First-principles data

At the the study of doping limits (r2SCAN+rVV10, against HSE06's band edges) level, emplectite (BiCuS$_{2}$) shows an n-type doping limit below the conduction band minimum of 0.31 eV, a VBM-referenced Fermi energy at the hole-doping limit of 0.06 eV and a max(n-type doping limit below CBM, p-type doping limit above VBM) of 0.31 eV. According to RPBE, the (0001) surface of Hf2Al4C5 in R-3m has a C adsorption energy (RPBE) of 3.82 eV. According to a hydrogen-like model (on r2SCAN+rVV10's band mass), the copper interstitial in wurtzite indium(III) antimonide in P6$_{3}$mc (remark: a hydrogen-like estimate) has a donor ionisation energy (E$_{C}$ − E$_{D}$) of 0.00 eV and a depth of the deepest CTL from the closest band edge of 0.00 eV. According to r²SCAN, Ag$_{2}$MgS$_{4}$Si in Pc has a crystal density of 3.79 g/cm^3, a formation energy ΔE$_{cp}$ relative to the most competing phases of 3 meV atom⁻¹ and a cohesive energy of the solid of 3.78 eV/atom.